orthorhombic nickel monosilicide (NiSi) (Pnma, orthorhombic), I diffusing interstitially, stable configuration: substitutional I on the Si sublattice plus the ejected Si atom by RPBE on rescaled r2SCAN geometries (remark: not checked against measurements; the lowest interstitial has a host atom off its site, which may take a high barrier to reach; the small cell strains the interstitial, raising its energy; the small cell strains the saddle, raising its energy) => migration barrier for diffusion along [010] (without zero-point energy) 1.87 eV, migration barrier for diffusion along [010] (with zero-point energy from r2SCAN) 1.86 eV
orthorhombic rhodium monosilicide (RhSi) (Pnma, orthorhombic), I diffusing interstitially, stable configuration: substitutional I on the Si sublattice plus the ejected Si atom by r2SCAN+rVV10 on rescaled r2SCAN geometries (remark: not checked against measurements; the lowest interstitial has a host atom off its site, which may take a high barrier to reach; the small cell strains the interstitial, raising its energy; the small cell strains the saddle, raising its energy; a lower path may have been missed) => migration barrier for diffusion along [010] (without zero-point energy) 2.95 eV, migration barrier for diffusion along [010] (with zero-point energy from r2SCAN) 2.94 eV